Calculated properties

gas-phase ion-pair formation e⁻ + SiI(OMe)2 → Si(OMe)2⁺ + I⁻ + e⁻ by PBE0-D3(BJ)//ωB97X-D3(BJ) (remark: not checked against measurements) → thermochemical threshold E_th(0 K) 6.99 eV
Si(NH2)F2-N(SiH3)2 + H3PO4 reaction in water (Si–N bond breaking, silicon nitride cluster model), associative attack at 1 molar etchant, with 3 more water molecules included explicitly by ωB97M-V/C-PCM//B3LYP-D4 (remark: this method missed its lab check) → ΔG_RC relative to isolated reactants (T = 25 °C) 36.9 kJ mol⁻¹, Gibbs energy of activation for TS1 measured from the separated reactants (Si-O formation and H transfer, 25 °C) 40.4 kJ mol⁻¹, Gibbs free energy of the first intermediate (adduct) relative to the separated reactants at 25 °C 32.2 kJ mol⁻¹, Gibbs free energy of the second intermediate (adduct) relative to the separated reactants at 25 °C -16.1 kJ mol⁻¹, free energy of the Si–O bond-forming transition state TS3 relative to the isolated reactants at 25 °C -10.5 kJ mol⁻¹, Gibbs free energy change for forming the third intermediate (adduct) from the isolated reactants at 25 °C -20.9 kJ mol⁻¹
surface reaction Al(CH3CH(CH2)CH3)(C5H5)* → Al(CH3CH(CH2)CH3)* + C5H5* on CoAl(110) (Al/Co termination) by rev-vdW-DF2 (remark: this method missed its lab check; the program warned about an electronic state) → barrier height from the adsorbed reactant to the transition state 0.41 eV
the reaction NH3* → NH2* + H* on Ru(0001) precovered with 1.3 (EtCp) per nm², 1.59 nm² cell by RPBE//rev-vdW-DF2 (remark: any barrier to entering the layer is left out) → TS energy vs. gas-phase reactant 0.99 eV
one Na atom on free-standing monolayer 1H-WS2 with two neighbouring S vacancies in the upper face, at the transition state for passing through by r²SCAN+rVV10 → sheet distortion energy (E_dist) 6.43 eV
Cu(111)-supported Mg4 cluster, lowest total energy among the structures sampled, no cluster-surface reaction by PBEsol (remark: the same calculation in r2SCAN+rVV10 missed its lab check; the program warned about an electronic state) → E_(N−1) + E_1 − E_N (adsorbed clusters and isolated adatom) -0.10 eV
antipolar orthorhombic (Pbca) ZrO2 with Y on 6.25% of the cation sites and Nb on 6.25% of the cation sites, stress-free, one quasi-random Zr28Y2Nb2O64 cell by r²SCAN+rVV10 → effective number of nearest neighbors of Y 6.9, mean Y bond length 2.266 Å, effective number of nearest neighbors of Zr 6.8, mean Zr bond length 2.149 Å, effective number of nearest neighbors of Nb 6.7, mean Nb bond length 2.053 Å
adlayer of NO on the Si termination of C54-structured TiSi2(111), surface cell area 1.36 nm² by RPBE//rev-vdW-DF2 (remark: not checked against measurements; the surface itself rearranges; at best metastable in rev-vdW-DF2; lies above a mixture of thinner and denser layers in rev-vdW-DF2) → average E_ads at 7.3 adsorbates/nm², negative for exothermic adsorption -1.34 eV
amorphous SiO2 bearing 4.1 OH groups per square nanometer, C atom (in a molecule with no bond to the surface; bonded to 3 H and C; one of 3 alike) of intact adsorbed NEt3, at a coverage of 0.69/nm² by HSE06 ΔSCF on r²SCAN+rVV10 geometries (remark: its lab check passed, but had no case like this; one small patch, and a learned potential made the glass; the surface is metastable, as it has a lower form; at best metastable, as a reacted form is lower) → C 1s XPS binding energy referred to the vacuum level of the surface before adsorption and calibrated to a single measured peak 290.37 eV
aqueous reaction Si(OH)2(OSiH3)(CH(CH3)2) + HF → SiF(OH)2(CH(CH3)2) + SiH3(OH), 1 mol dm⁻³ in pure water, undissociated forms, no explicit solvent by LC-ωPBE-D3(BJ)/SMD//B3LYP-D4 (remark: checked against only a few measurements; the continuum hydrates HF too weakly) → reaction free energy at 25 °C -27.9 kJ mol⁻¹
strontium titanium oxide SrTiO3 [Pm-3m, #221], (100) facet, cubic perovskite structure, 15.6 Å slab, relaxed in the 1×1 cell, cut between atomic planes 1.95 Å apart, with Sr and O outermost on one side and Ti and O on the other, on the side cut with Sr and O outermost, for the Ti atom 1.90 Å below the outermost atom by r2SCAN (remark: in r2SCAN the structure is unstable, or nearly so, even before it's strained; may depend on the slab's thickness) → outward displacement from the ideal bulk position 0.06 Å, magnitude of the lateral shift from the unrelaxed bulk position 0.00 Å, net Bader charge 2.31 e, nearest Ti–O separation 1.895 Å
isolated neutral Ni–Rb diatomic system, lowest state found, head-on (180° c.m. scattering), c.m. energies by scalar-relativistic PBE0 (remark: not checked against measurements) → minimum approach distance at an energy of 1000 eV 0.587 Å, minimum approach distance at an energy of 3000 eV 0.4081 Å